{"formula": "Ga-Zn-O in the amorphous phase (Ga:Zn at. ratio 2:1)", "case": "Ga atom (neighbours O at 1.85, 1.88 and 1.89 Å; nearest metal Ga at 3.04 Å; 1.84 Å from the defect) with the most spin in its sphere at an O vacancy holding one H (charge 0; as H on metal; the missing O was bonded to 2 Ga and 1 Zn; nearest metals Ga at 1.8 Å, Ga at 2.1 Å, Zn at 2.4 Å, Ga at 3.6 Å and Ga at 3.6 Å)", "xc": "LAK on r2SCAN geometries", "remark": "not checked against measurements; a learned potential made the glass; it may ionize in a larger cell; the isotropic part lacks core polarization; this form is never the stable one in HSE06", "⁶⁹Ga isotropic hyperfine coupling constant [MHz]": 3894, "⁶⁹Ga principal HFCC (smallest in magnitude) [MHz]": 3818, "intermediate-magnitude principal component of the gallium-69 hyperfine interaction [MHz]": 3818, "principal ⁶⁹Ga hyperfine coupling constant of largest magnitude [MHz]": 4047}
{"formula": "Y/Nb-substituted SrTiO3 in the perovskite structure (1 Ti-site Y and 1 Ti-site Nb per 8 f.u.)", "case": "stress-free P1 cell, most stable ordering found, pseudocubic frame with a ≤ b ≤ c, single-domain state at 0 K, strain held fixed", "xc": "r2SCAN+rVV10 with PBEsol's Born charges and ε∞", "remark": "this method missed its lab check; the field probably drives it into or near another form; the cell is polar, so this may be a frozen ferroelectric's response; omits the quantum motion that keeps real SrTiO3 non-polar", "εr along b between E = −1 and +1 MV/cm": 150, "induced polarisation along the b axis at 1 MV/cm, in the stiffer sense [μC/cm2]": 4.52, "energy storage density at 1 MV/cm along b, in the stiffer direction [J/cm³]": 2.10, "induced polarisation along the b axis at 1 MV/cm (softer polarity) [μC/cm2]": 21.91, "charged energy density for a b-axis field of 1 MV/cm with the dielectrically softer polarity [J/cm³]": 12.44}
{"formula": "In-Ga-Zn oxide (amorphous, 2:1:3 metal atomic ratio)", "case": "In atom (bonded to 5 O; 3.24 Å from the defect) at an O vacancy holding one H (charge -1; as H on metal; the missing O was bonded to 2 In and 2 Zn; nearest metals Zn at 1.9 Å, In at 1.9 Å, Zn at 2.3 Å, In at 2.6 Å and Zn at 3.7 Å)", "xc": "r²SCAN", "remark": "such values missed their lab check, which had only other elements; a learned potential made the glass; it may ionize in a larger cell; metals trap two of the electrons, and in HSE06 such forms are almost never as stable as charge +1", "¹¹⁵In quadrupolar coupling constant C_Q [MHz]": -287, "ηQ": 0.69}
{"formula": "Cl on O's site in amorphous In-Ga oxide (In:Ga = 1:1)", "xc": "HSE06", "remark": "a learned potential made the glass; not checked against measurements", "standard deviation across sites of the reaction energy ΔE for V_O (q = +2) + ½Cl2 → filled vacancy (q = +1) at EF = E_CBM [eV]": 0.70}
{"formula": "MoOCl3 adsorbed on Mo(110)", "xc": "detailed balance with unit sticking on rev-vdW-DF2", "remark": "this method missed its lab check on binding energies; some starts fell apart, so it may be short-lived", "log10 k_des(200 °C) in s⁻¹": -37.1, "log10 k_des(300 °C) in s⁻¹": -27.3, "log10 k_des(400 °C) in s⁻¹": -20.5}
{"formula": "gas-phase dissociation AlMe2(SiCl3) → AlMe2 + SiCl3", "xc": "ωB97M-V//ωB97X-D3(BJ)", "remark": "not checked against measurements", "bond cleavage energy at 0 K [eV]": 3.28}
{"formula": "polar orthorhombic ZrO2 (No. 29) with Y on 6.25% of cation sites, filling adjacent cation planes perpendicular to the b axis one after another, and compensating vacancies on 1.56% of O sites", "case": "stress-free Zr30Y2O63 cell, monodomain, 1 = long axis, 3 = polarization direction with fluorite as the nonpolar reference", "xc": "LDA", "remark": "not checked against measurements", "elastic modulus C44 [GPa]": 81, "elastic modulus C55 [GPa]": 80, "elastic modulus C66 [GPa]": 115}
{"formula": "dissociative electron attachment to gas-phase CO(OH)2 yielding O⁻ and C(OH)2", "case": "parent molecule: carbonic acid", "xc": "B2GP-PLYP-D3(BJ)//ωB97X-D3(BJ)", "remark": "not checked against measurements", "thermodynamic threshold energy at 0 K [eV]": 5.32}
{"formula": "low-density amorphous InGaZnO4 (4.75 g/cm³)", "case": "O atom (neighbours Ga at 1.84 Å (which has 3 O), Ga at 1.85 Å (4 O), Ga at 1.95 Å (4 O); 2.67 Å from the defect) at an O vacancy (charge +1; the missing O was bonded to 2 In and 1 Ga; nearest metals In at 1.6 Å, Ga at 1.9 Å, Zn at 2.5 Å, In at 2.8 Å and Ga at 3.0 Å)", "xc": "HSE06 on r2SCAN geometries", "remark": "a learned potential made the glass; this form is never the stable one in HSE06", "s-channel spin population in the atom's projector augmented-wave sphere [electrons]": 0.003, "p contribution to the atom's net spin in its projector augmented-wave (PAW) sphere [electrons]": 0.048}
{"formula": "clean tungsten (110) surface", "case": "reaction [C2H5O]* + Mo(NtBu)2(NMe2)2 → NMe2* + [C2H5O]Mo(NtBu)2(NMe2) (Mo(NtBu)2(NMe2)2 = bis(tert-butylimido)bis(dimethylamido)molybdenum) at a full inhibitor layer of ethanol (bound by EtOH → C2H5O* + ½ H2; 6.7 per nm²), 1.48 nm² supercell, gas pressure 10 Pa", "xc": "transition-state theory on optB88-vdW//r2SCAN+rVV10", "remark": "not checked against measurements; a higher saddle may lie on the way; an inhibitor lifts off the surface, over an unknown barrier; from a constrained structure, not a true saddle; with estimated vibrations", "Arrhenius activation energy at 250 °C, relative to the adsorbed state [eV]": 2.76, "log10[k(250 °C)/s⁻¹] for the adsorbed precursor state reacting": -17.3, "log10 kr (reverse reaction, kr in s⁻¹) at 250 °C": -3.9, "log10 of the reactive sticking probability at 250 °C": -27.8}
{"formula": "tetragonal LaI2", "sg": "I4/mmm", "case": "r2SCAN-optimized geometry", "xc": "r²SCAN", "remark": "without dispersion, so weakly bound layers or chains may lie too far apart", "specific Sharvin conductance, (001) plane [×10¹⁵ S/m²]": 0.0333, "specific Sharvin conductance, (100) plane [×10¹⁵ S/m²]": 0.214, "specific Sharvin conductance, (110) plane [×10¹⁵ S/m²]": 0.238, "specific Sharvin conductance, (101) plane [×10¹⁵ S/m²]": 0.207, "specific Sharvin conductance, (111) plane [×10¹⁵ S/m²]": 0.234}
{"formula": "an isolated pair of neutral Mg and Al atoms", "case": "lowest electronic state found, classical scattering by the repulsive part of the potential, Mg striking Al at rest, by laboratory energy", "xc": "scalar-relativistic r2SCAN", "remark": "not checked against measurements", "nuclear stopping cross section at 190 eV [eV Å²]": 232, "nuclear stopping cross section at 570 eV [eV Å²]": 385, "nuclear stopping cross section at 1901 eV [eV Å²]": 539, "nuclear stopping cross section at 5702 eV [eV Å²]": 639}
{"formula": "gaseous Ir(Me-amd)(C2H4)2", "case": "name: (N,N'-dimethylacetamidinato)bis(ethylene)iridium", "xc": "binary-encounter-Bethe (BEB) theory on Hartree-Fock orbitals with an ωB97M-V threshold", "remark": "not checked against measurements; Hartree-Fock's electronic state may differ from DFT's", "peak electron-impact TICS [Å²]": 31.6, "electron kinetic energy at the ionisation cross-section peak (E_peak) [eV]": 74}
{"formula": "amorphous SiO2 with 4.1 OH per nm²", "case": "reaction O-H* + Hf(NEtMe)4 → O-Hf(NEtMe)3* + HNEtMe (Hf(NEtMe)4 = tetrakis(ethylmethylamido)hafnium) at a full inhibitor layer of trimethoxy(propyl)silane (bound by Si(nPr)(OMe)3 + H* → SiC5H13O2* + CH4O; 2.8 per nm²), less one molecule per cell,, 1.45 nm² cell", "xc": "r2SCAN+rVV10", "remark": "not checked against measurements; from a constrained structure, not a true saddle; one patch of a glass that a learned potential made; the slab has a lower form", "transition-state level, with the zero of energy at the separated reactants [eV]": -1.00}
{"formula": "orthorhombic ZrSi2", "sg": "Cmcm", "case": "(130) face, outer planes as cut: Si/Zr/Si/Si at depths of 0.0/0.1/0.3/1.7 Å, axes: 3.7 × 14.8 × 3.7 Å", "xc": "optB88-vdW//rev-vdW-DF2", "remark": "not checked against measurements", "electron work function [eV]": 3.87, "experiment": "ZrSi2 (Cmcm): work function = 3.95 eV"}
{"formula": "the aqueous cleavage of the B-O bond of B(OH)2-OSi(OH)3 (a cluster model of borosilicate glass) by water (helped by F⁻)", "case": "3 further explicit waters, etchant at 1 mol/L, associative path", "xc": "ωB97M-V/SMD//B3LYP-D4", "remark": "this method missed its lab check", "electronic energy of the post-reactive complex measured from the reactants at infinite separation [kJ/mol]": -70.6}